Calculated properties

According to SCAN, cuprite (copper(I) oxide) (-0.5% (001) biaxial strain) has a reciprocal of the direction-averaged inverse hole effective mass of 0.430 m_0, an energy relative to the unstrained structure of 0.043 meV per atom and a direction-averaged in-plane stress σip (positive for tension) of -0.090 GPa. Measurements on unstrained Cu2O (Pn-3m) find a hole mass of 0.56 m_e.
At the DFT (LDA) level, cassiterite (stannic oxide) (pressurized to 8 GPa) shows a reciprocal of the direction-averaged inverse hole effective mass of 1.345 m_0.
At the DFT-PBE level, AgI in F-43m shows a reciprocal of the direction-averaged inverse hole effective mass of 0.430 m_0.
According to DFT-PBEsol, Nb3VFe4Sb4 (niobium vanadium iron antimonide) in P-43m has a reciprocal of the direction-averaged inverse hole effective mass of 0.953 m_0, a GH of 78.00 GPa, a Young's modulus (Voigt–Reuss–Hill average) of 204.7 GPa, a Γ-point frequency of the computational cell's topmost phonon branch of 334.4 cm⁻¹, a ΔE_mix vs. F-43m NbFeSb and F-43m VFeSb of 10.03 meV per atom and a ν (Hill average) of 0.312.
According to DFT-PBE, hexagonal lanthanum oxysulfide (+4.5% biaxial strain in (0001), no Poisson relaxation) has a reciprocal of the direction-averaged inverse hole effective mass of 1.941 m_0.
According to PBE+D3(BJ), cubic BAs in F-43m (-3% biaxial strain in the (001) plane) has a reciprocal of the direction-averaged inverse hole effective mass of 0.230 m_0, an energy relative to the unstrained structure of 25.19 meV per atom and a direction-averaged in-plane stress σip (positive for tension) of -10.38 GPa.
At the PBE+D3(BJ) level, GaAlPSb in Pmm2 shows a reciprocal of the direction-averaged inverse hole effective mass of 0.162 m_0.
According to DFT-PBE, zinc blende ZnSe in F-43m has a reciprocal of the direction-averaged inverse hole effective mass of 0.234 m_0. As measured, it has a hole mass of 0.6 m_e (density-of-states).
At the DFT-PBE level, Ca2ZnP2 (calcium zinc phosphide) in I4/mmm shows a reciprocal of the direction-averaged inverse hole effective mass of 0.417 m_0.
At the DFT-PBE level, YScIn2N4 in P4mm (remark: doubtful) shows a reciprocal of the direction-averaged inverse hole effective mass of 0.754 m_0.
According to DFT-PBE, ScInN2 in P3m1 (remark: doubtful) has a reciprocal of the direction-averaged inverse hole effective mass of 0.587 m_0.
According to DFT-PBE, B1 strontium sulphide has a reciprocal of the direction-averaged inverse hole effective mass of 0.526 m_0.
At the r2SCAN+D3(BJ) level, MgLi2O2 in P-3m1 shows a reciprocal of the direction-averaged inverse hole effective mass of 1.278 m_0.
According to DFT-r2SCAN, GaAlP2 (gallium aluminum phosphide) in P-4m2 (+3.6% (110) biaxial strain) has a reciprocal of the direction-averaged inverse hole effective mass of 0.274 m_0, an energy relative to the unstrained structure of 22.21 meV per atom and a direction-averaged in-plane stress σip (positive for tension) of 4.747 GPa.
At the DFT-PBEsol level, B2AsSb in R3m shows a reciprocal of the direction-averaged inverse hole effective mass of 0.223 m_0, a GH of 101.4 GPa, a Young's modulus (Voigt–Reuss–Hill average) of 236.7 GPa, a C11 of 260.9 GPa and a C12 of 50.36 GPa.
At the DFT-r2SCAN level, SnSiO4 in I-4 (remark: doubtful) shows a reciprocal of the direction-averaged inverse hole effective mass of 4.635 m_0.
According to LAK, ZnTe in F-43m (-0.5% biaxial strain in the (001) plane) has a reciprocal of the direction-averaged inverse hole effective mass of 0.236 m_0, an energy relative to the unstrained structure of 0.564 meV per atom and a direction-averaged in-plane stress σip (positive for tension) of -0.555 GPa. Experiment gives unstrained ZnTe (zinc blende, F-43m) a hole mass of 0.6 m_e (single value).
According to DFT-PBE, LiNCO in R3m (remark: doubtful) has a reciprocal of the direction-averaged inverse hole effective mass of 2.226 m_0.
According to DFT (LDA), wurtzite beryllium telluride in P6_3mc has a reciprocal of the direction-averaged inverse hole effective mass of 0.347 m_0.
According to DFT-PBEsol, KH in Fm-3m has a reciprocal of the direction-averaged inverse hole effective mass of 1.090 m_0, a GH of 11.17 GPa, a Young's modulus (Voigt–Reuss–Hill average) of 26.79 GPa, a C11 of 32.21 GPa and a C12 of 6.17 GPa.
At the DFT (LDA) level, ScGaPAs in R3m shows a reciprocal of the direction-averaged inverse hole effective mass of 0.283 m_0, a C11 of 100.8 GPa, a C12 of 51.38 GPa, a C13 of 52.52 GPa and a C33 of 127.6 GPa.
At the WC level, InBN2 in P-4m2 shows a reciprocal of the direction-averaged inverse hole effective mass of 0.290 m_0.
At the DFT-PBEsol level, zinc germanium nitride in R-3m shows a reciprocal of the direction-averaged inverse hole effective mass of 0.619 m_0, a GH of 101.6 GPa, a Young's modulus (Voigt–Reuss–Hill average) of 263.6 GPa, a C11 of 446.1 GPa and a C12 of 127.7 GPa.
At the DFT-PBEsol level, MgGeO2 in R-3m shows a reciprocal of the direction-averaged inverse hole effective mass of 0.496 m_0, a GH of 63.19 GPa, a Young's modulus (Voigt–Reuss–Hill average) of 164.3 GPa, a C11 of 213.2 GPa and a C12 of 78.25 GPa.